DFT results

Crystal  Case  Method  Remark  Result
Ruddlesden-Popper-type Sr2TiO4 with 2 La and 2 Sc substituting for Sr and Ti, respectively, per 4 formula units  lowest arrangement found, stress-free, space group Pc, the ideal Ruddlesden-Popper cell's axes a ≤ b  PBEsol  not checked against measurements; includes local shifts around the defects  mean polar displacement of Ti along a 0.017 Å; mean polar displacement of Ti along b 0.017 Å; mean polar displacement of Ti along c 0.078 Å; ionic polarization from formal charges 6.3 μC/cm²
perovskite cell of 4 SrTiO3 units with 3 of its strontium atoms replaced by barium  lowest arrangement found, (001) film at +2% biaxial strain, space group Pmm2, pseudocubic axes a ≤ b  LDA  not checked against measurements; for one orientation of the dopants; omits the quantum motion that keeps real SrTiO3 non-polar; includes local shifts around the defects  mean polar displacement of Ti along a 0.129 Å; mean polar displacement of Ti along b 0.129 Å; mean polar displacement of Ti along c 0.000 Å